Calculated properties

Compound; Symmetry; Case; Method; Remark; Calculated band gap [eV]; experiment
hexagonal ordered ZnW₀.₅Mo₀.₅N₂; #187; -; TM; -; 0.3; -
cubic ordered TaPtAl₀.₇₅In₀.₂₅; #215; -; HSE06; -; 1.2; -
rhombohedral stannic selenide (SnSe₂); #166; -; LDA; -; 0.3; SnSe2 (CdI2 type (C6), P-3m1): band gap 1.0 eV (indirect)
tetragonal ordered Hf₀.₅Ti₀.₅B₂(100); #119; thickness t = 4.8 Å; PBEsol; -; 0.0; -
monoclinic YIrO₄; #14; -; SCAN+rVV10; -; 0.0; -
Sn5CdTeSe5; Cm; -; B1WC; doubtful: the cells may differ in a second way, such as a distortion that only some of them made, so their differences needn't come from the stated change; 0.9; -
tetragonal Ba₄Zn; #87; -; r2SCAN; -; 0.0; -
Ni4Cu3Zn; I4/mmm; -; HSE06; -; 0.0; -
monoclinic copper zinc tin sulphide (Cu₂ZnSnS₄); #5; -; HLE17; -; 0.9; -
hexagonal Sc₃Pd₂In₃; #189; -; HISS; -; 0.0; -
monoclinic Ge₅Si; #4; -; HSE06; -; 1.1; -
orthorhombic Cu₂GeSTe₂(100); #44; thickness t = 6.2 Å; r2SCAN; -; 0.0; -
triclinic Li₅CuO₄(100); #2; thickness t = 6.6 Å; HSE06; -; 3.0; -
orthorhombic NbRhNi₂(001); #59; thickness t = 4.6 Å; HSE06; -; 0.0; -
rhombohedral ordered Cd₀.₄Zn₀.₆S₀.₄Te₀.₆(112̄0); #160; thickness t = 6.3 Å; HISS; -; 2.8; -
rhombohedral cesium hexafluorobromate(V) (CsBrF₆); #148; -; AM05; -; 4.2; -
tetragonal Ga₄NbVP₂O₁₆; #82; -; HSE06; -; 5.6; -
rhombohedral ordered Cd₀.₂Hg₀.₂Zn₀.₆Te; #160; -; HISS; -; 1.5; -
orthorhombic ordered CdS₀.₅Te₀.₅(100); #31; thickness t = 6.5 Å; r²SCAN+D3(BJ); -; 2.0; -
tetragonal Hf₅AlPb₂; #140; -; HSE06; -; 0.0; -
monoclinic ordered Sb₂S₀.₅Se₀.₅Te₂; #8; sheet, 1 monolayer; HSE06@PBE; -; 1.2; -
rhombohedral ScZr₂Rh₄Zn(112̄0); #166; thickness t = 4.5 Å; r2SCAN; -; 0.0; -
hexagonal K₆AsBi(112̄0); #187; thickness t = 14.9 Å; HSE06; -; 0.3; -
Heusler VRu₂Ga(110); -; thickness t = 4.2 Å; HSE06; -; 0.0; -
rhombohedral Ba₂NF(101̄0); #166; thickness t = 3.4 Å; r²SCAN+D3(BJ); doubtful: the gap is so narrow that the bands may be crossed or inverted; 0.1; -
orthorhombic dicopper tin trisulfide (Cu₂SnS₃); #36; -; HSEsol; -; 0.7; -
RuSe2; C2/m; sheet, 1 layer; r²SCAN+D3(BJ); -; 1.0; bulk RuSe2 (Pa-3): band gap 0.9 eV
SrAgZnSi2; I-4m2; (100) surface, 8.5 Å film; HSE06; -; 0.0; -
In2Ga2AlN5; C2; -; HSE06; -; 2.2; -
orthorhombic Ag₃PTe₄(100); #31; thickness t = 17.3 Å; HSE03; -; 1.2; -
rhombohedral CaLaAsSe; #160; -; HISS; -; 1.6; -
Ag3TeS3; P21/m; (001) surface, 8.1 Å film; r2SCAN; -; 0.0; -